Computed values

amorphous In-Ga-Zn-O (In:Ga:Zn = 2:3:1), Ga atom (bonded to 5 O; 3.07 Å from the defect) at interstitial H (charge -1; as H on metal; nearest metals Ga at 1.5 Å, Ga at 1.9 Å, Ga at 3.1 Å, Ga at 3.6 Å and In at 3.8 Å)
functional: r2SCAN
remark: not checked against measurements; a learned potential made the glass; usually not the lowest form at this charge; includes a lasting rearrangement of the glass; without the cell's charged background, about 0.2 eV higher per unit of positive charge; with the core hole its sign may differ
Ga 1s binding energy shift in the initial-state approximation, relative to the Ga mean in the pristine film: 0.10 eV
initial-state chemical shift of the Ga 1s XPS binding energy from the same atom's defect-free value: 0.18 eV

amorphous In-Ga-Zn-O (In:Ga:Zn = 3:1:1), Ga atom (bonded to 4 O; 3.75 Å from the defect) at interstitial H (charge +1; as a hydroxyl; nearest metals Zn at 2.4 Å, Zn at 2.4 Å, In at 2.6 Å, Zn at 2.8 Å and Zn at 2.9 Å)
functional: r2SCAN
remark: not checked against measurements; a learned potential made the glass; without the cell's charged background, about 0.2 eV higher per unit of positive charge; with the core hole its sign may differ
Ga 1s binding energy shift in the initial-state approximation, relative to the Ga mean in the pristine film: 0.14 eV
initial-state chemical shift of the Ga 1s XPS binding energy from the same atom's defect-free value: 0.01 eV

amorphous InGaZnO4 of low density (5.53 g/cm³), Ga atom (bonded to 4 O; 3.82 Å from the defect) at an O vacancy holding two H (charge 0; as two H on metals; the missing O was bonded to 1 In and 2 Ga; nearest metals Ga at 1.6 Å, In at 2.2 Å, Ga at 2.5 Å, Zn at 2.9 Å and Ga at 3.6 Å)
functional: r2SCAN
remark: not checked against measurements; a learned potential made the glass; with the core hole its sign may differ
Ga 1s binding energy shift in the initial-state approximation, relative to the Ga mean in the pristine film: 0.26 eV
initial-state chemical shift of the Ga 1s XPS binding energy from the same atom's defect-free value: 0.00 eV

gallium zinc oxide (amorphous, 1 Ga per 2 Zn), Ga atom (bonded to 4 O; 2.80 Å from the defect) at interstitial H (charge +1; as a hydroxyl; nearest metals Zn at 2.3 Å, Ga at 2.4 Å, Ga at 2.8 Å, Zn at 3.0 Å and Zn at 3.1 Å)
functional: r2SCAN
remark: not checked against measurements; a learned potential made the glass; includes a lasting rearrangement of the glass; without the cell's charged background, about 0.2 eV higher per unit of positive charge; with the core hole its sign may differ
Ga 1s binding energy shift in the initial-state approximation, relative to the Ga mean in the pristine film: -0.26 eV
initial-state chemical shift of the Ga 1s XPS binding energy from the same atom's defect-free value: 0.09 eV

indium gallium oxide (amorphous, 1 In per 2 Ga), Ga atom (bonded to 4 O; to 5 O without the defect; 2.73 Å from the defect) at interstitial H (charge +1; as a hydroxyl; nearest metals Ga at 2.5 Å, Ga at 2.5 Å, Ga at 2.7 Å, Ga at 3.3 Å and Ga at 3.5 Å)
functional: r2SCAN
remark: not checked against measurements; a learned potential made the glass; without the cell's charged background, about 0.2 eV higher per unit of positive charge; with the core hole its sign may differ
Ga 1s binding energy shift in the initial-state approximation, relative to the Ga mean in the pristine film: 0.36 eV
initial-state chemical shift of the Ga 1s XPS binding energy from the same atom's defect-free value: 0.35 eV

amorphous In-Ga-Zn oxide (In:Ga:Zn = 1:2:1), Ga atom (bonded to 4 O; 3.52 Å from the defect) at an O vacancy (charge 0; the missing O was bonded to 3 Ga; nearest metals Ga at 1.6 Å, Ga at 1.8 Å, Ga at 2.4 Å, Zn at 2.7 Å and Ga at 3.5 Å)
functional: r2SCAN
remark: not checked against measurements; a learned potential made the glass; with the core hole its sign may differ
Ga 1s binding energy shift in the initial-state approximation, relative to the Ga mean in the pristine film: 0.08 eV
initial-state chemical shift of the Ga 1s XPS binding energy from the same atom's defect-free value: 0.25 eV

amorphous In-Ga-Zn-O (In:Ga:Zn = 1:3:6), Ga atom (bonded to 4 O; 3.15 Å from the defect) at an O vacancy holding one H (charge -1; as H on metal; the missing O was bonded to 1 In and 2 Zn; nearest metals Zn at 1.8 Å, In at 2.1 Å, Zn at 2.8 Å, Zn at 2.8 Å and Zn at 3.0 Å)
functional: r2SCAN
remark: not checked against measurements; a learned potential made the glass; it may ionize in a larger cell; metals trap two of the electrons, and in HSE06 such forms are almost never as stable as charge +1; without the cell's charged background, about 0.2 eV higher per unit of positive charge; with the core hole its sign may differ
Ga 1s binding energy shift in the initial-state approximation, relative to the Ga mean in the pristine film: -0.31 eV
initial-state chemical shift of the Ga 1s XPS binding energy from the same atom's defect-free value: -0.04 eV

amorphous In-Ga-Zn-O (In:Ga:Zn = 1:4:1), Ga atom (bonded to 4 O; 3.53 Å from the defect) at an O vacancy holding one H (charge -1; as H on metal; the missing O was bonded to 3 Ga; nearest metals Ga at 1.8 Å, Ga at 2.2 Å, Ga at 2.4 Å, Ga at 2.8 Å and Zn at 3.2 Å)
functional: r2SCAN
remark: not checked against measurements; a learned potential made the glass; it may ionize in a larger cell; metals trap two of the electrons, and in HSE06 such forms are almost never as stable as charge +1; without the cell's charged background, about 0.2 eV higher per unit of positive charge; with the core hole its sign may differ
Ga 1s binding energy shift in the initial-state approximation, relative to the Ga mean in the pristine film: 0.05 eV
initial-state chemical shift of the Ga 1s XPS binding energy from the same atom's defect-free value: -0.16 eV

amorphous In-Ga-Zn-O (In:Ga:Zn = 2:2:1), Ga atom (bonded to 4 O; 3.16 Å from the defect) at interstitial H (charge -1; as a hydroxyl; nearest metals Ga at 2.5 Å, In at 2.7 Å, Ga at 3.2 Å, In at 3.2 Å and Ga at 3.5 Å)
functional: r2SCAN
remark: not checked against measurements; a learned potential made the glass; it may ionize in a larger cell; metals trap two of the electrons, and in HSE06 such forms are almost never as stable as charge +1; includes a lasting rearrangement of the glass; without the cell's charged background, about 0.2 eV higher per unit of positive charge; with the core hole its sign may differ
Ga 1s binding energy shift in the initial-state approximation, relative to the Ga mean in the pristine film: -0.28 eV
initial-state chemical shift of the Ga 1s XPS binding energy from the same atom's defect-free value: -0.39 eV

amorphous In-Ga-Zn-O (In:Ga:Zn = 1:1:4), Ga atom (bonded to 4 O; 3.86 Å from the defect) at interstitial H (charge -1; as H on metal; nearest metals Zn at 1.6 Å, Zn at 1.9 Å, Zn at 2.6 Å, Zn at 2.8 Å and Zn at 2.9 Å)
functional: r2SCAN
remark: not checked against measurements; a learned potential made the glass; usually not the lowest form at this charge; includes a lasting rearrangement of the glass; without the cell's charged background, about 0.2 eV higher per unit of positive charge; with the core hole its sign may differ
Ga 1s binding energy shift in the initial-state approximation, relative to the Ga mean in the pristine film: 0.40 eV
initial-state chemical shift of the Ga 1s XPS binding energy from the same atom's defect-free value: 0.20 eV

gallium zinc oxide (amorphous, 1 Ga per 1 Zn), Ga atom (bonded to 4 O; 3.90 Å from the defect) at an O vacancy (charge +2; the missing O was bonded to 2 Ga and 1 Zn; nearest metals Zn at 2.7 Å, Ga at 2.7 Å, Ga at 3.1 Å, Zn at 3.7 Å and Ga at 3.8 Å)
functional: r2SCAN
remark: not checked against measurements; a learned potential made the glass; without the cell's charged background, about 0.2 eV higher per unit of positive charge; with the core hole its sign may differ
Ga 1s binding energy shift in the initial-state approximation, relative to the Ga mean in the pristine film: 0.40 eV
initial-state chemical shift of the Ga 1s XPS binding energy from the same atom's defect-free value: 0.01 eV

amorphous In-Ga-Zn-O (In:Ga:Zn = 4:1:1), Ga atom (bonded to 4 O; 3.05 Å from the defect) at an O vacancy (charge +2; the missing O was bonded to 1 In, 1 Ga and 2 Zn; nearest metals In at 2.3 Å, Zn at 2.4 Å, Zn at 2.5 Å, Ga at 3.1 Å and Zn at 3.2 Å)
functional: r2SCAN
remark: not checked against measurements; a learned potential made the glass; includes a lasting rearrangement of the glass; without the cell's charged background, about 0.2 eV higher per unit of positive charge; with the core hole its sign may differ
Ga 1s binding energy shift in the initial-state approximation, relative to the Ga mean in the pristine film: -0.19 eV
initial-state chemical shift of the Ga 1s XPS binding energy from the same atom's defect-free value: -0.07 eV